DFT results

Q: What does LDA give for Al5P2AsBi2 (No. 119)?
A: The effective mass of electrons is 0.20 mₑ.

Q: What does GGA-PBEsol give for Zn2ScIn3O8 (No. 166)?
A: The effective mass of electrons is 0.23 mₑ.

Task: estimate the r2SCAN+D4 result for SrAlGaS2Se2 (No. 40).
Answer: effective mass of electrons 0.53 mₑ

Q: What does WC give for TlHgRhI6 (No. 149)?
A: The effective mass of electrons is 0.47 mₑ.

Task: estimate the HSE06+D3(BJ) result for YLu2F3Br6 (No. 12).
Answer: effective mass of electrons 0.64 mₑ

Q: What does LDA (VWN) give for SrCu2Te2 (No. 139)?
A: The effective mass of electrons is 0.21 mₑ.

Task: estimate the optB86b-vdW result for InB4PSb2As2 (No. 1) (remark: doubtful).
Answer: effective mass of electrons 0.39 mₑ

Q: What does r²SCAN give for NbRhPb (F-43m)?
A: The effective mass of electrons is 0.24 mₑ.

Q: What does SG4 give for Rb2KTeH (P4/mmm)?
A: The effective mass of electrons is 0.44 mₑ.

Q: What does LDA give for RbNa2AgSO (No. 31)?
A: The effective mass of electrons is 0.60 mₑ.

Task: estimate the GGA-PBEsol result for Rb2TeS2F4 (No. 12).
Answer: effective mass of electrons 1.09 mₑ

Q: What does LDA give for Ca4MgTe3S2 (No. 44) (remark: doubtful)?
A: The effective mass of electrons is 0.43 mₑ.

Q: What does GGA-PBEsol give for Y3BiO2S4 (No. 8)?
A: The effective mass of electrons is 0.52 mₑ.

Task: estimate the HSE06 result for Sr2HfSe4 (No. 139) (remark: doubtful).
Answer: effective mass of electrons 0.23 mₑ

Task: estimate the HSE06 result for Ga2AlIn2As5 (No. 160).
Answer: effective mass of electrons 0.06 mₑ

Q: What does HLE17 give for YZnAsS (No. 166)?
A: The effective mass of electrons is 0.17 mₑ.

Task: estimate the optB88-vdW result for BaAl2SnO6 (No. 164).
Answer: effective mass of electrons 0.41 mₑ

Task: estimate the r²SCAN result for Rb2SiGeH6 (No. 6).
Answer: effective mass of electrons 0.66 mₑ

Task: estimate the LDA result for ordered Mg0.2Zn0.8O (No. 82).
Answer: effective mass of electrons 0.21 mₑ

Q: What does GGA-PBEsol give for GaNbO4 (No. 119) (remark: doubtful)?
A: The effective mass of electrons is 0.53 mₑ.

Task: estimate the r²SCAN result for CaPb2SnTe4 (No. 10) (remark: doubtful).
Answer: effective mass of electrons 0.14 mₑ

Q: What does HSE06 give for CuHg2GaS4 (No. 82)?
A: The effective mass of electrons is 0.12 mₑ.

Task: estimate the GGA-PBEsol result for Pb4ZnSSe4 (R3m).
Answer: effective mass of electrons 0.65 mₑ

Task: estimate the LDA result for CsRbTeF6 (No. 143) (remark: doubtful).
Answer: effective mass of electrons 4.10 mₑ

Q: What does r²SCAN give for TiSnS4 (I-4)?
A: The effective mass of electrons is 0.68 mₑ.

Task: estimate the HSE06 result for SnHg3ZnTe5 (No. 160).
Answer: effective mass of electrons 0.12 mₑ

Task: estimate the MGGAC result for CsIrTe2 (No. 166).
Answer: effective mass of electrons 0.32 mₑ

Task: estimate the GGA-PBEsol result for RbAuSeTe2 (No. 15).
Answer: effective mass of electrons 0.20 mₑ

Task: estimate the r2SCAN+rVV10 result for InGaAl3N5 (No. 160).
Answer: effective mass of electrons 0.26 mₑ

Q: What does GGA-PBEsol give for SrGeSn2O6 (Imm2)?
A: The effective mass of electrons is 0.83 mₑ.

Task: estimate the LDA result for Be2CuInTe4 (No. 121).
Answer: effective mass of electrons 0.32 mₑ

Q: What does TPSS give for ordered Na0.5Li0.5O (No. 187)?
A: The effective mass of electrons is 0.55 mₑ.